Simulation summary

| compound | space group | theory | remark | formation energy from the elements [eV per atom] | experiment |
|---|---|---|---|---|---|
| monoclinic ordered Ta₀.₅Nb₀.₅Re | #12 | PET-OMat-S (machine-learned potential) | - | -0.17 | - |
| cubic TaZrCl₆ | #225 | DFT-PBEsol | - | -1.32 | - |
| InAl2AsSb2 | Cm | r²SCAN+SOC | - | -0.33 | - |
| L12 titanium trialuminide | #221 | DFT-PBE | - | -0.38 | TiAl3 (I4/mmm): formation enthalpy -35 kcal/mol (298 K) |
| rhombohedral AuNaC₂N₂ | #148 | SevenNet-0 (machine-learned potential) | - | -0.11 | - |
| cubic Zn₂RuSc | #225 | SevenNet-0 (machine-learned potential) | - | -0.31 | - |
| tetragonal Fe₂Co₄GePb | #123 | DFT-PBE | doubtful: it includes the strain energy of another functional's geometry | 0.10 | - |
| RbNaPb2I6 | P4/mmm | revPBE+D3(BJ) | doubtful: it includes the strain energy of another functional's geometry | -1.06 | - |
| GeSb2Se2Te2 | I-4m2 | DFT-r2SCAN | - | -0.03 | - |
| hexagonal HfSiN₂ | #187 | DFT-PBE | doubtful | -0.36 | - |
| rhombohedral ordered Ga₀.₆Al₀.₄As₀.₈Sb₀.₂ | #160 | DFT-PBEsol | - | -0.27 | - |
| tetragonal Ti₂LaKO₆ | #121 | DFT-PBEsol | - | -3.09 | - |
| monoclinic CoRbS₂O₈ | #12 | PBE+U | - | -1.85 | - |
| ZnPbSTe | R3m | DFT-PBEsol | - | -0.32 | - |
| Al2InGaO6 | R3 | DFT-PBE | doubtful: it includes the strain energy of another functional's geometry | -2.30 | - |
| SiGe | Cm | PET-OMat-S (machine-learned potential) | - | 0.02 | - |
| Hg2ZnS2Se | I-4m2 | MS2 | doubtful: it includes the strain energy of another functional's geometry | -0.33 | - |
| cubic SnS₂O₆ | #205 | optB86b-vdW | doubtful: it includes the strain energy of another functional's geometry | -1.43 | - |
| tetragonal Ca₂SbF | #123 | DFT-PBEsol | - | -2.08 | - |
| monoclinic ordered GaP₀.₂As₀.₄Sb₀.₄ | #8 | DFT (LDA) | - | -0.25 | - |
| monoclinic ordered Ga₀.₇₅Al₀.₂₅P₀.₂₅As₀.₇₅ | #6 | SCAN | doubtful: it includes the strain energy of another functional's geometry | -0.45 | - |
| Pb3ZnS2Se2 | I4/mmm | DFT-PBE | - | -0.45 | - |
| orthorhombic PbSnO₂ | #31 | DFT (LDA) | doubtful: it includes the strain energy of another functional's geometry | -1.33 | - |
| NaYPd10 | P6/mmm | DFT-PBE | doubtful: it includes the strain energy of another functional's geometry | -0.24 | - |